According to r²SCAN+U, La7MgMn4Fe3O24 (R3) has a magnetic moment per atom of 0.69 Bohr magnetons per atom.
At the HSE06 level, monoclinic Ti2Au2AgLiO6 (#5) shows a theoretical minimum vertical gap between the valence and conduction bands of 1.98 eV and a theoretical band-gap energy (incl. SOC) of 1.89 eV.
According to RPBE, a (001)-oriented surface of triclinic Cu24AsSe9S2 (#1) (remark: relaxed again to a volume 9% larger than its try's) has a ΔE_H (RPBE) of 0.66 eV, a RPBE-calculated adsorption energy E_ads for CO of -0.40 eV and a difference in adsorption energy (H minus CO) calculated with the RPBE functional of 1.06 eV.
At the r²SCAN+rVV10 level, Tl2In2SeS3 (Fmm2) shows a magnetic moment per atom of 0.00 Bohr magnetons per atom.